Simulation summary

r2SCAN gives β-Nb$_{2}$C a density of 7.80 g/cm³, an energy above competing phases of 21 meV/atom, a cohesive energy of 7.40 eV/atom and a states at Fermi level of 0.37 per eV per atom. Experiment gives Nb2C (Fe2N type, P63/mmc) a density of 7800 kg/m³. Experiment gives Nb2C (hexagonal, P63/mmc) a cohesive energy of 8.1 eV per atom (atomization energy from thermochemical data at 298 K). r2SCAN+U+rVV10 gives tetragonal SrCuO$_{2}$ a density of 5.83 g/cm³ and an energy above competing phases of 0 meV/atom. In the lab, SrCuO2 (Cmcm) shows a density of 5.32 g/cm³ (single crystal, X-ray density). r2SCAN predicts that Y$_{2}$Pt$_{3}$Si (space group #7) has a density of 11.38 g/cm³, an energy above competing phases of 24 meV/atom, a cohesive energy of 6.27 eV/atom and a states at Fermi level of 0.34 per eV per atom. r2SCAN predicts that Ca$_{3}$CSe (space group #12) (NSP calculation) has a density of 2.45 g/cm³, a cohesive energy of 4.23 eV/atom and a states at Fermi level of 0.441 per eV per atom.